According to MS2, ThCr2Si2-type BaRh2As2 (I4/mmm) (under uniaxial strain of +1% in the [001] direction) has a density of states within about 0.2 eV of the Fermi level of 0.565 states/eV per atom.
At the GGA-PBEsol level, Nb6W (R-3) shows a density of states within about 0.2 eV of the Fermi level of 1.176 states/eV per atom.
At the GGA-PBEsol level, Ta2IrGe2 (P4/mbm) shows a density of states within about 0.2 eV of the Fermi level of 0.790 states/eV per atom.
At the rSCAN level, Cs2Rb2Hg2PAs (Pm) shows a density of states within about 0.2 eV of the Fermi level of 0.163 states/eV per atom.
At the GGA-PBEsol level, Lu2Cr2C3 (C2/m) (-0.8% biaxial strain parallel to (100)) (remark: doubtful: the average over energy may be far from the value at the Fermi level itself, and can even change the other way) shows a density of states within about 0.2 eV of the Fermi level of 0.557 states/eV per atom.
At the AM05 level, γ''-NbNi3 (-0.75% biaxial strain parallel to (001)) shows a density of states within about 0.2 eV of the Fermi level of 0.413 states/eV per atom and a mean Fermi velocity of 4.050 10⁵ m/s.
At the HSEsol level, HfRh4In2Si (P4/mmm) shows a density of states within about 0.2 eV of the Fermi level of 0.342 states/eV per atom.
According to PBEsol+SOC, NiAuAl4 (P3m1) (on the lattice of NiCuAl4) (remark: doubtful) has a density of states within about 0.2 eV of the Fermi level of 0.309 states/eV per atom.
At the optB86b-vdW level, ZrTaSe2Te2 (P-3m1) (pressurized to 0.5 GPa) shows a density of states within about 0.2 eV of the Fermi level of 0.488 states/eV per atom.
According to r2SCAN+rVV10, AsSb2Te4 (R-3m) has a density of states within about 0.2 eV of the Fermi level of 0.504 states/eV per atom, an elastic constant C11 of 44.47 GPa, an elastic constant C12 of 54.33 GPa, an elastic constant C13 of 23.38 GPa, an elastic constant C33 of 35.65 GPa and an elastic constant C44 of 3.63 GPa.
At the GGA-PBEsol level, Sn3Se2Te4 (P-6m2) shows a density of states within about 0.2 eV of the Fermi level of 0.455 states/eV per atom.
At the vdW-DF2 level, CaYLi2Pb2 (P-3m1) shows a density of states within about 0.2 eV of the Fermi level of 0.457 states/eV per atom.
At the r²SCAN level, Pd7Al (I4/mmm) (+0.8% biaxial strain parallel to (001)) shows a density of states within about 0.2 eV of the Fermi level of 1.063 states/eV per atom and a mean in-plane stress, positive in tension of 1.041 GPa.
At the WC level, CaRh3Ga2 (P6/mmm) shows a density of states within about 0.2 eV of the Fermi level of 0.515 states/eV per atom.
At the GGA-PBEsol level, Nb6FeAl2 (P-62m) shows a density of states within about 0.2 eV of the Fermi level of 0.719 states/eV per atom.
According to GGA-PBEsol, MoCo3Si2 (P4/mmm) (at the lattice parameters of MoRu3Si2) has a density of states within about 0.2 eV of the Fermi level of 0.647 states/eV per atom, a spin polarisation near the Fermi level of 29.03 %, a shear modulus (Hill average) of 49.72 GPa, a Young's modulus (Hill average) of 129.5 GPa, an elastic constant C11 of 170.5 GPa and an elastic constant C12 of 71.26 GPa.
At the GGA-PBEsol level, YTaGe (P4/nmm) (remark: doubtful: the average over energy may be far from the value at the Fermi level itself, and can even change the other way) shows a density of states within about 0.2 eV of the Fermi level of 0.989 states/eV per atom.
According to GGA-PBEsol, TiCd3 (Pmmn) has a density of states within about 0.2 eV of the Fermi level of 0.902 states/eV per atom.
According to LDA, MnPdNiGa (I-4m2) (+2% biaxial strain parallel to (001)) has a density of states within about 0.2 eV of the Fermi level of 0.504 states/eV per atom, a mean Fermi velocity of 3.755 10⁵ m/s, a spin polarisation near the Fermi level of -15.98 %, a largest spin moment on one atom of 3.237 μB, an energy relative to the unstrained cell of 5.248 meV/atom and a mean in-plane stress, positive in tension of 3.050 GPa.
According to GAM, Ni2W2Si3Ge (P4mm) has a density of states within about 0.2 eV of the Fermi level of 0.723 states/eV per atom.
According to HSE06, In3BN3Sb (P3m1) has a density of states within about 0.2 eV of the Fermi level of 0.111 states/eV per atom.
According to mTASK, Nb2MnIn (P4/mmm) has a density of states within about 0.2 eV of the Fermi level of 0.605 states/eV per atom and a mean Fermi velocity of 4.474 10⁵ m/s.
At the r2SCAN+SOC level, NaSr3Pd (I4mm) shows a density of states within about 0.2 eV of the Fermi level of 0.782 states/eV per atom.
At the EV93 level, CuCdGe2As4 (I-4) shows a density of states within about 0.2 eV of the Fermi level of 0.488 states/eV per atom.
At the GGA-PBEsol level, Zr3B4 (Immm) shows a density of states within about 0.2 eV of the Fermi level of 0.472 states/eV per atom.
According to r²SCAN, Mn7Ge (Fm-3m) has a density of states within about 0.2 eV of the Fermi level of 0.973 states/eV per atom, a spin polarisation near the Fermi level of -61.73 % and a largest spin moment on one atom of 3.780 μB.
According to r2SCAN+D3(BJ), AgF2 (Immm) (+4.5% biaxial strain parallel to (010)) has a density of states within about 0.2 eV of the Fermi level of 0.582 states/eV per atom, a mean Fermi velocity of 2.170 10⁵ m/s, an energy relative to the unstrained cell of 21.00 meV/atom and a mean in-plane stress, positive in tension of 5.320 GPa.
According to vdW-DF3-opt2, SrAg4 (I4/mmm) has a density of states within about 0.2 eV of the Fermi level of 0.380 states/eV per atom.
At the vdW-DF level, MgCd3Se4 (C2/m) (uniaxially strained by +3% along [100], zero transverse strain) shows a density of states within about 0.2 eV of the Fermi level of 0.074 states/eV per atom.
At the GGA-PBEsol level, BaCoZnAl (R3m) shows a density of states within about 0.2 eV of the Fermi level of 0.769 states/eV per atom and a mean Fermi velocity of 3.259 10⁵ m/s.
According to r²SCAN, NiPt5 (P4/mmm) has a density of states within about 0.2 eV of the Fermi level of 1.032 states/eV per atom, a spin polarisation near the Fermi level of -31.88 % and a largest spin moment on one atom of 1.049 μB.
At the optPBE-vdW level, W4CuAgGa2 (Pm) shows a density of states within about 0.2 eV of the Fermi level of 0.462 states/eV per atom.